KBiSTe(11-20) surface [R3m, no. 160], film thickness 6.4 Å by DFT-HSE06 => valence band maximum below the vacuum level 4.77 eV
SrAsH(110) surface [P21/m, no. 11], film thickness 6.3 Å by DFT-r2SCAN => valence band maximum below the vacuum level 3.86 eV
Ac2SiBr2 [P-3m1, no. 164], nanosheet, 2-layer-thick film by HSE06+D3(BJ) => valence band maximum below the vacuum level 4.92 eV
Ag2SnS2Se(100) surface [Cmc21, no. 36], film thickness 12.2 Å by DFT-HSE06 => valence band maximum below the vacuum level 5.95 eV